Calculated properties

Ni4PdAlGa2 (P4/mmm); PET-OMat-S (machine-learned potential); energy of mixing from Ni4PdAl3 and Ni4PdGa3 in the P4/mmm structure -5.205 meV/atom